Calculated properties

DFT (PBEsol) run on O3PdTe (space group P21/m), atomically thin sheet, layer count 1 finished: IP = 4.4 eV
r2SCAN meta-GGA run on Ba2IrO4 (space group I4/mmm), Ca substituting for Ba, 1 in 10 finished: average DOS within approximately ±0.4 eV of the Fermi level = 0.456 states/eV per atom
HSE06 hybrid DFT run on tetragonal strontium hafnate (space group I4/mcm), Zr-for-Hf substitution (Zr_Hf), 1 of 8 replaced finished: computed largest gap near EF = 5.634 eV, computed electronic gap between occupied and empty levels = 5.634 eV; vs experiment: undoped SrHfO3 (cubic perovskite, Pm-3m): band gap 6.1 eV
HSE06 hybrid DFT run on gallium (space group Cmcm) finished: average DOS within approximately ±0.2 eV of the Fermi level = 0.310 states/eV per atom, mean carrier speed at the Fermi energy = 15.08 10⁵ m/s
r2SCAN meta-GGA run on Ag5Sr (space group F-43m), neutral vacancy on the Ag sublattice (V_Ag) (6-fold site), in the silver-rich limit, using a cell of 24 atoms finished: defect formation energy = 0.6 eV
r2SCAN meta-GGA run on In3AlP2As2 (space group Amm2), Sn substituting for In (site 2 of 2), 1 in 12 finished: a-axis length = 4.152 Å, unit-cell parameter b = 8.434 Å, lattice parameter c = 11.79 Å, mean dopant–neighbour distance over the 4 closest atoms = 2.612 Å, per-atom volume change ΔV/V0 = 0.711 %
HSE06 hybrid DFT run on Al2Cu9Sc (space group C2/m), neutral O at an interstitial site (O_i), 36-atom simulation cell finished: average DOS within approximately ±0.4 eV of the Fermi level = 0.314 states/eV per atom
r²SCAN+D3(BJ)-ATM+SOC run on AlInZr6 (space group Pm-3), Ga-for-Al substitution (Ga_Al), 1 of 4 replaced finished: ΔE_sub = -0.3 eV
SOGGA run on Mn (space group Fm-3m), Fe substituting for Mn, 1 in 27 (remark: doubtful: it includes the strain energy of another functional's geometry) finished: ΔE_sub = 0.0 eV
SevenNet-0 (machine-learned potential) run on CdMg2Se5Zn2(11-20) (space group R3m), thickness t = 6.2 Å finished: surface energy σ = 0.4 J/m2
MACE-MPA-0 (machine-learned potential) run on CGa2Mn2Sc2 (space group C2/m) finished: average volume per atom = 15 Å^3/atom
HSE06 hybrid DFT run on Cl11FI2Rb2 (space group Cm), widely separated impurity pair (remark: doubtful: the cells may differ in a second way, such as a distortion that only some of them made, so their differences needn't come from the stated change) finished: computed largest gap near EF = 2.883 eV, computed electronic gap between occupied and empty levels = 2.883 eV
SOGGA run on Al3PtRu2 (space group Cmmm), neutral vacancy on the Ru sublattice (V_Ru), 24-atom simulation cell finished: average DOS within approximately ±0.4 eV of the Fermi level = 0.325 states/eV per atom
r²SCAN+D3(BJ)-ATM run on Mg4O5V(001) (space group I4/m), thickness t = 6.4 Å (remark: not the ground state) finished: IP = 1.9 eV
r2SCAN meta-GGA run on Ni4Zn, (110) surface slab, thickness ≈ 12 Å, indexed as {210} in the underlying cubic cell, Co substituted for the outermost Ni finished: work function = 4.3 eV
rVV10 run on F6MoZn (space group C2/m), atomically thin sheet, layer count 2 finished: electron affinity = 6.2 eV
SevenNet-l3i5 (machine-learned potential) run on Au6In2Pd (space group C2/m) finished: lowest zone-center optical phonon frequency (negative if imaginary) = 32.01 cm-1
PET-OMat-S (machine-learned potential) run on FeCo4Ni4 (space group I4/mmm) finished: ΔEf = 0.0 eV atom⁻¹
DFT-LDA run on Zn2BiSbO6 (space group R-3), neutral Zn vacancy, 40-atom cell, from the pure elements (remark: doubtful: it includes the strain energy of another functional's geometry) finished: defect formation energy = 4.7 eV
HSE06 hybrid DFT run on BaFeO9Sn2Sr2 (space group P-3m1) finished: average DOS within approximately ±0.4 eV of the Fermi level = 0.074 states/eV per atom, spin polarization near the Fermi level = 99.70 %, max. atomic spin moment ms = 3.743 μB
r2SCAN meta-GGA run on CrCs4SSe3 (space group Cm) finished: max. atomic spin moment ms = 2.212 μB, mixing enthalpy with respect to I-42m Cs4CrSe4 and I-42m Cs4CrS4 = 0.358 meV atom⁻¹
DD-r²SCANH run on Mg7PTe8 (space group P1), middle dopant pair finished: computed largest gap near EF = 2.057 eV, computed electronic gap between occupied and empty levels = 2.057 eV
LC-ωPBE run on ecandrewsite (zinc metatitanate), Re-for-Zn substitution (Re_Zn), 1 of 8 replaced (remark: doubtful) finished: computed largest gap near EF = 2.591 eV; vs experiment: undoped ZnTiO3 (R-3): band gap 3.1 eV
DFT-LDA run on GaNiZr4 (space group I422) finished: average DOS within approximately ±0.4 eV of the Fermi level = 1.111 states/eV per atom